{"formula": "LaPtAlSi2 (lanthanum platinum aluminum silicide)", "sg": "I4mm", "xc": "r2SCAN", "Re εr at 633 nm wavelength": 0.04, "imaginary part of the dielectric function at 633 nm": 23}
{"formula": "La4SeS5", "sg": "Immm", "xc": "r2SCAN+rVV10", "hole effective mass along [001] [mₑ]": 0.48, "hole eff. mass (a direction) [mₑ]": 1.5, "effective mass of holes in the b direction [mₑ]": 10}
{"formula": "ZrTaAl4", "sg": "F-43m", "xc": "r2SCAN", "C11 [GPa]": 287, "C12 [GPa]": 65.8, "C44 [GPa]": 93.5}
{"formula": "K3Ni2O4 (potassium nickel oxide)", "sg": "P21/m", "xc": "r2SCAN+U", "average volume of potassium atoms by Bader partitioning [Å³]": 19.6, "average volume of nickel atoms by Bader partitioning [Å³]": 12.8, "average volume of oxygen atoms by Bader partitioning [Å³]": 14.8}
{"formula": "Co-Pt compound Co5Pt", "sg": "Cmmm", "xc": "r2SCAN", "R(450 nm) [%]": 61, "R(550 nm) [%]": 64, "R(633 nm) [%]": 65, "R(650 nm) [%]": 66}
{"formula": "Ca-Hf-Rh compound CaHf2Rh3", "sg": "P4/mmm", "xc": "r2SCAN", "shortest Hf–Rh distance [Å]": 2.69, "shortest Ca–Rh distance [Å]": 3.14}
{"formula": "Ba2AcPuO6 (barium actinium plutonium oxide)", "sg": "P21/c", "xc": "r2SCAN+U", "6d orbital population per Pu atom (occupied states)": 1.6, "centre of gravity of the occupied Pu 6d states with respect to the top of the valence band [eV]": -2.78, "5f orbital population per Pu atom (occupied states)": 4.6, "centre of gravity of the occupied Pu 5f states with respect to the top of the valence band [eV]": -1.38, "2p orbital population per O atom (occupied states)": 4.9, "centre of gravity of the occupied O 2p states with respect to the top of the valence band [eV]": -1.83}
{"formula": "Zr-Ir-Ga compound Zr2IrGa2", "sg": "P4/mbm", "xc": "r2SCAN", "D(EF) [per eV per atom]": 0.54}
{"formula": "Sc-Ti-Ir-Ga compound ScTiIrGa", "sg": "P4mm", "xc": "r2SCAN", "L* (CIELAB colour)": 78, "CIELAB a*": -1, "CIELAB yellow-blue coordinate b*": 4, "CIELAB chroma C*": 4}
{"formula": "Ni-Ru-Pt compound NiRu2Pt", "sg": "Pmm2", "xc": "r2SCAN", "3d orbital population per Ni atom (occupied states)": 8.8, "centroid of the occupied Ni 3d PDOS (EF = 0) [eV]": -1.89, "4d orbital population per Ru atom (occupied states)": 7.2, "centroid of the occupied Ru 4d PDOS (EF = 0) [eV]": -3.18, "5d orbital population per Pt atom (occupied states)": 8.9, "centroid of the occupied Pt 5d PDOS (EF = 0) [eV]": -4.06}
{"formula": "CuV2(PO4)3", "sg": "C2", "xc": "r2SCAN+U", "Cu 3d projected DOS at the Fermi level (states/eV per Cu atom)": 1.90, "V 3d projected DOS at the Fermi level (states/eV per V atom)": 0.66, "P 3p projected DOS at the Fermi level (states/eV per P atom)": 0.015, "O 2p projected DOS at the Fermi level (states/eV per O atom)": 0.058}
{"formula": "Ti-Al-Sn compound Ti3Al2Sn", "sg": "Cmmm", "xc": "r2SCAN", "⟨q_Bader⟩(Ti) [e]": 0.80, "⟨q_Bader⟩(Al) [e]": -0.42, "⟨q_Bader⟩(Sn) [e]": -1.56}
{"formula": "BaIrZn2Ge (barium iridium zinc germanide)", "sg": "P4/mmm", "xc": "r2SCAN", "D(EF) [per eV per atom]": 0.54}
{"formula": "CdIn2GeN4", "sg": "I-42m", "xc": "r2SCAN", "⟨q_Bader⟩(Cd) [e]": 1.00, "⟨q_Bader⟩(In) [e]": 1.57, "⟨q_Bader⟩(Ge) [e]": 2.05, "⟨q_Bader⟩(N) [e]": -1.55}
{"formula": "Sr2Ir3AgSb4 (strontium iridium silver antimonide)", "sg": "P-4m2", "xc": "r2SCAN", "ε″ (interband, 3 eV)": 6.2, "ε″ (interband, 5 eV)": 8.4}
{"formula": "Ca-Ga-Bi compound Ca6Ga2Bi", "sg": "Immm", "xc": "r2SCAN", "electron count per formula unit in the interstitial region": 0.39}
{"formula": "KO4H4F", "sg": "Pbca", "xc": "r2SCAN", "formation energy [eV atom⁻¹]": -1.0}
{"formula": "K2AgCaCl5 (potassium silver calcium chloride)", "sg": "Cmc21", "xc": "r2SCAN+rVV10", "density of states effective mass for electrons [mₑ]": 0.48, "300 K effective density of conduction-band states NC [cm^-3]": 8.4e+18, "energy separation to the next conduction band [eV]": 0.67, "hole effective mass [mₑ]": 3.4, "valence-band density-of-states effective mass [mₑ]": 4.3, "effective density of states at the valence band edge at 300 K [cm^-3]": 2.2e+20}
{"formula": "TlSrUCl6 (thallium strontium uranium chloride)", "sg": "P-31c", "xc": "r2SCAN+U", "electric field gradient Vzz at Tl [×10²¹ V/m²]": 1.78, "electric field gradient asymmetry η at the thallium nucleus": 0.00, "electric field gradient Vzz at Sr [×10²¹ V/m²]": 2.05, "electric field gradient asymmetry η at the strontium nucleus": 0.00, "unsigned quadrupole coupling constant (QCC) of Sr [MHz]": 15.1, "Sr NQR frequency ν_NQR (highest line) [MHz]": 2.52}
{"formula": "La2Ru", "sg": "Pnma", "xc": "r2SCAN", "abs. cross section per particle volume (small sphere in water, 400–700 nm) [μm²/μm³]": 11, "abs. cross section per particle volume (small sphere in water, 700–1350 nm) [μm²/μm³]": 5.5}
{"formula": "Ti3VGa2N2 (titanium vanadium gallium nitride)", "sg": "P3m1", "xc": "r2SCAN", "shear modulus [GPa]": 123, "Young modulus [GPa]": 297, "transverse contraction ratio": 0.21, "ρ_calc [g/cm3]": 5.97, "inverse volume compressibility [GPa]": 170, "A^U": 0.04}
{"formula": "ZnInAlO4 (zinc indium aluminum oxide)", "sg": "Cmcm", "xc": "r2SCAN", "⟨q_Bader⟩(Zn) [e]": 1.30, "⟨q_Bader⟩(In) [e]": 2.00, "⟨q_Bader⟩(Al) [e]": 2.55, "⟨q_Bader⟩(O) [e]": -1.46}
{"formula": "Ba-Ag-Sn compound BaAg6Sn4", "sg": "P-6m2", "xc": "r2SCAN", "⟨q_Bader⟩(Ba) [e]": 1.26, "⟨q_Bader⟩(Ag) [e]": -0.23, "⟨q_Bader⟩(Sn) [e]": 0.03}
{"formula": "NaGeCl3", "sg": "P21/c", "xc": "r2SCAN+rVV10", "formation energy [eV atom⁻¹]": -1.4}
{"formula": "Ba2B2O5", "sg": "P21/c", "xc": "r2SCAN + SOC", "r2SCAN-calculated gap including spin-orbit effects [eV]": 4.59}
{"formula": "Cs2LaPuO6 (cesium lanthanum plutonium oxide)", "sg": "Fm-3m", "xc": "r2SCAN shifted to the HSE06 gap", "direct-transition absorption onset at α = 10 × 10⁴ cm⁻¹ [eV]": 3.31, "coefficient of direct absorption for 589 nm light [per μm]": 0.00, "maximum theoretical PV efficiency for a 0.5-micrometer-thick absorber (direct absorption only) [%]": 2.5}
{"formula": "RbPbScCl6 (rubidium lead scandium chloride)", "sg": "P-31c", "xc": "r2SCAN+rVV10", "4p orbital population per Rb atom (occupied states)": 6.0, "centre of gravity of the occupied Rb 4p states with respect to the top of the valence band [eV]": -8.67, "6s orbital population per Pb atom (occupied states)": 2.0, "centre of gravity of the occupied Pb 6s states with respect to the top of the valence band [eV]": -5.55, "6p orbital population per Pb atom (occupied states)": 1.2, "3d orbital population per Sc atom (occupied states)": 1.5}
{"formula": "Ba3SrMg8", "sg": "R3m", "xc": "r2SCAN", "ε″ (interband, 0.5 eV)": 77, "ε″ (interband, 0.75 eV)": 65, "ε″ (interband, 1 eV)": 37, "ε″ (interband, 1.25 eV)": 19, "ε″ (interband, 1.5 eV)": 18, "ε″ (interband, 2 eV)": 7.3}
{"formula": "Y10C3Bi4", "sg": "I4/mmm", "xc": "r2SCAN+rVV10", "ε″ (interband, 3 eV)": 11, "ε″ (interband, 5 eV)": 7.8}
{"formula": "Y5SbTe5", "sg": "C2/m", "xc": "r2SCAN+rVV10", "L* (CIELAB colour)": 57, "CIELAB a*": -1, "CIELAB yellow-blue coordinate b*": -9, "CIELAB chroma C*": 9}
{"formula": "Ra3P2S8", "sg": "P-3m1", "xc": "r2SCAN+rVV10 shifted to the HSE06 gap", "ordinary refractive index at 589 nm": 2.25, "refractive index nc at 589 nm": 2.30}
{"formula": "Y4BiSe2 (yttrium bismuth selenide)", "sg": "Cmcm", "xc": "r2SCAN+rVV10", "ħω_p (intraband, unscreened) [eV]": 2.09, "minimum unscreened ħω_p over polarizations [eV]": 1.80, "lowest-energy plasmon [eV]": 14.93, "−ε1/ε2 at 633 nm": 0.00, "solar absorptivity of the opaque material [%]": 52, "fraction of daylight transmitted by a 10-nm-thick film [%]": 42}